DFT results

Formula & Space group & Case & Theory & Density of states at the Fermi level [states/(eV atom)] \\
\hline
NTa$_2$ & P-3m1 & freestanding [0001]-oriented nanowire, 0.46 nm in diameter,, modeled as a periodic Ta$_4$N$_2$ cell of 6 atoms & PBEsol on rescaled r2SCAN geometries & 0.732 \\